DFT results

At the r2SCAN+rVV10//rev-vdW-DF2 level, the reaction ZrCl4* + Al* → ZrCl3* + AlCl* on Al-terminated D023-ZrAl3(110) (remark: the same calculation in rev-vdW-DF2 missed its lab check; the saddle is only one stage's, and another may be higher; the barrier may be too low, as DFT didn't follow the whole path; DFT didn't follow the whole path) shows an energy barrier measured from the isolated adsorbed reactants of 1.14 eV.
According to optB88-vdW//rev-vdW-DF2, the reaction H2* + Cl* → HCl* + H* on Ni-terminated δ-Ni2Si(100) (axes b < a < c) precovered with 5.7 Cl per nm² (1.05 nm² cell) (remark: the same calculation in rev-vdW-DF2 missed its lab check on clean surfaces' barriers) has an energy barrier measured from the isolated adsorbed reactants of 1.10 eV.
According to RPBE//rev-vdW-DF2, the reaction Ru(Me-amd)2(CO)2* + O* → Ru(Me-amd)(CO)2* + CH3NC(CH3)(O)NCH3* on Ru(10-15) precovered with 5.9 O per nm² (1.69 nm² cell, Me-amd: N,N'-dimethylacetamidinate) (remark: the layer rearranges into a higher form than its reference, and a lower one may exist; the search may have missed a lower arrangement of the layer; the path's real top is probably higher; only an estimate, as no saddle converged) has an energy barrier measured from the isolated adsorbed reactants of 1.37 eV.
According to RPBE//rev-vdW-DF2, the reaction Rh(MeCp)(chd)* + O* → Rh(MeCp)* + cyclo[CH(O)CH2CH2CHCHCH]* on Rh(111) precovered with 7.6 O per nm² (1.57 nm² cell, chd: 1,3-cyclohexadiene) (remark: includes a transfer of charge that depends on the cell, and is probably overstated; the layer has a lower arrangement that the search missed; the layer rearranges into a higher form than its reference, and a lower one may exist; the search may have missed a lower arrangement of the layer; the path may rise further; only an estimate, as no saddle converged) has an energy barrier measured from the isolated adsorbed reactants of 1.97 eV.
According to optB88-vdW//rev-vdW-DF2, Al(CH3)2ClI* + Cu* → Al(CH3)ClI* + Cu(CH3)* on θ-CuAl2(101) with mixed Al/Cu termination (remark: the same calculation in rev-vdW-DF2 missed its lab check) has an energy barrier measured from the isolated adsorbed reactants of 1.27 eV.
At the rev-vdW-DF2 level, the reaction CH2CCH(CH2)O* + O* → CH2CH(O)CCH* + OH* on Ir(100) (remark: this method missed its lab check) shows an energy barrier measured from the isolated adsorbed reactants of 0.82 eV.
According to r2SCAN+rVV10//rev-vdW-DF2, the reaction NH3* + Br* → NH2* + HBr* on Si-terminated Mo5Si3(110) (remark: the same calculation in rev-vdW-DF2 missed its lab check) has an energy barrier measured from the isolated adsorbed reactants of 1.73 eV.
At the rev-vdW-DF2 level, the reaction Co(tmeda)(CH3)Cl* + H* → Co(tmeda)Cl* + CH4* on Al/Co-terminated CoAl(110) (tmeda: tetramethylethylenediamine) (remark: this method missed its lab check; the path's real top is probably higher; only an estimate, as no saddle converged; further bonds break past the saddle) shows an energy barrier measured from the isolated adsorbed reactants of 1.11 eV.
According to rev-vdW-DF2, the surface step HfBr4* + SiI3* → HfBr3* + SiBrI3* at the Si-terminated (210) surface of HfSi (axes b < c < a) (remark: this method missed its lab check; an adsorbate has partly split; close to its periodic image, so may depend on the cell's size; only an estimate, as no saddle converged; a reactant or product has no intact minimum) has an energy barrier measured from the isolated adsorbed reactants of 0.51 eV.
At the r2SCAN+rVV10//rev-vdW-DF2 level, Hf(N(CH3)2)* + H* → Hf* + HN(CH3)2* on Hf/N-terminated HfN(100) (remark: the same calculation in rev-vdW-DF2 missed its lab check; the saddle is only one stage's, and another may be higher; DFT didn't follow the whole path) shows an energy barrier measured from the isolated adsorbed reactants of 2.16 eV.
At the RPBE//rev-vdW-DF2 level, the conversion of adsorbed CH3OH and adsorbed bromine into adsorbed CH3O and adsorbed HBr on W(110) shows an energy barrier measured from the isolated adsorbed reactants of 1.47 eV.
At the rev-vdW-DF2 level, the reaction Mo(CH2CHCH2)Cp(CO)2* + O* → Mo(CH2CCH2)Cp(CO)2* + OH* on Mo(111) (remark: this method missed its lab check) shows an energy barrier measured from the isolated adsorbed reactants of 1.49 eV.
According to r2SCAN+rVV10//rev-vdW-DF2, the reaction AlH2* + CuI* → AlH2I* + Cu* on Cu(111) (remark: the same calculation in rev-vdW-DF2 missed its lab check) has an energy barrier measured from the isolated adsorbed reactants of 0.13 eV.
According to rev-vdW-DF2, the conversion of adsorbed CH2CHC and adsorbed oxygen into adsorbed CHCHC and adsorbed OH on Pt(111) (remark: this method missed its lab check) has an energy barrier measured from the isolated adsorbed reactants of 1.36 eV.
According to optB88-vdW//rev-vdW-DF2, the reaction NiCp(NO)* + H* → Ni(NO)* + CpH* on Al/Ni-terminated NiAl(110) precovered with 10.7 H per nm² (0.94 nm² cell) (remark: the same calculation in rev-vdW-DF2 missed its lab check on clean surfaces' barriers; the layer rearranges into a higher form than its reference, and a lower one may exist; the path's real top is probably higher; the barrier may be too low, as DFT didn't follow the whole path; a lower path may have been missed; only an estimate, as no saddle converged) has an energy barrier measured from the isolated adsorbed reactants of 2.01 eV.
According to rev-vdW-DF2, the step Si3H8* + I* → SiH3SiH2SiH2* + HI* on Si-terminated Mo3Si(110) at a pre-existing I coverage of 5.9 per nm² (1.35 nm² cell) (remark: this method missed its lab check on clean surfaces' barriers; it may split as it lands; the layer rearranges into a higher form than its reference, and a lower one may exist) has an energy barrier measured from the isolated adsorbed reactants of 1.92 eV.
At the r2SCAN+rVV10//rev-vdW-DF2 level, the reaction Mo(N(CH3)2)4(NH2)* + H* → Mo(N(CH3)2)3(NH2)* + HN(CH3)2* on Mo/N-terminated β-Mo2N(001) (remark: the same calculation in rev-vdW-DF2 missed its lab check; may include the slab's own magnetism) shows an energy barrier measured from the isolated adsorbed reactants of 1.22 eV.
According to rev-vdW-DF2, the reaction Co(tmeda)Cl2* + Si* → Co(tmeda)Cl* + SiCl* on Co/Si-terminated CoSi2(110) (tmeda: tetramethylethylenediamine) (remark: this method missed its lab check) has an energy barrier measured from the isolated adsorbed reactants of 0.56 eV.
At the RPBE//rev-vdW-DF2 level, the reaction Ti(N(CH3)2)3(Cp)* + H* → Ti(N(CH3)2)2(Cp)* + HN(CH3)2* on N/Ti-terminated TiN(100) shows an energy barrier measured from the isolated adsorbed reactants of 0.99 eV.
According to r2SCAN+rVV10//rev-vdW-DF2, the TiF2* + H* → TiF* + HF* reaction on the (131) facet of C54-phase TiSi2 (Si/Ti-terminated, a < b < c) (remark: the same calculation in rev-vdW-DF2 missed its lab check) has an energy barrier measured from the isolated adsorbed reactants of 2.71 eV.
At the rev-vdW-DF2 level, the reaction Si2H6* + Cl* → SiH3SiH2* + HCl* on Ru/Si-terminated CsCl-type RuSi(110) precovered with 7.2 Cl per nm² (0.97 nm² cell) (remark: this method missed its lab check on clean surfaces' barriers; the surface itself rearranges; the layer rearranges into a higher form than its reference, and a lower one may exist; the barrier may be far too high, as the path may not begin at the reactant's lowest pose) shows an energy barrier measured from the isolated adsorbed reactants of 1.45 eV.
At the rev-vdW-DF2 level, the reaction TaCpN* + H* → TaN* + CpH* on N-terminated ε-TaN(10-11) (remark: this method missed its lab check; the saddle is only one stage's, and another may be higher; DFT didn't follow the whole path) shows an energy barrier measured from the isolated adsorbed reactants of 3.06 eV.